Computed values

## wurtzite GaN (space group P63mc), interstitial H
HSE06 results
net spin magnetic moment m$_{s}$ at defect charge +1: 0 Bohr magnetons
net spin magnetic moment m$_{s}$ at defect charge -1: 0 Bohr magnetons